{"formula": "SrCaCrNbO6", "sg": "Pc, #7", "xc": "r²SCAN+U", "field gradient Vzz (Sr) [×10²¹ V/m²]": -3.86, "field gradient's asymmetry (Sr)": 0.72, "quadrupole coupling size (Sr) [MHz]": 28.5, "highest NQR line (Sr) [MHz]": 4.54, "field gradient Vzz (Ca) [×10²¹ V/m²]": -1.79, "field gradient's asymmetry (Ca)": 0.46}
{"formula": "LaSn2Sb", "sg": "P4/mmm", "xc": "r²SCAN+rVV10", "field gradient Vzz (Sb) [×10²¹ V/m²]": 30.5, "field gradient's asymmetry (Sb)": 0.00, "quadrupole coupling size (Sb) [MHz]": 400, "highest NQR line (Sb) [MHz]": 120}
{"formula": "Mn5VO12", "sg": "C2/m, #12", "xc": "r²SCAN+U+rVV10", "field gradient Vzz (V) [×10²¹ V/m²]": 7.69, "field gradient's asymmetry (V)": 0.02, "quadrupole coupling size (V) [MHz]": 9.67, "highest NQR line (V) [MHz]": 2.07}
{"formula": "Hf2CoB2", "sg": "Cmmm", "xc": "r2SCAN", "field gradient Vzz (Hf) [×10²¹ V/m²]": -5.11, "field gradient's asymmetry (Hf)": 0.37, "quadrupole coupling size (Hf) [MHz]": 416, "highest NQR line (Hf) [MHz]": 87.9, "field gradient Vzz (Co) [×10²¹ V/m²]": -0.62, "field gradient's asymmetry (Co)": 0.58}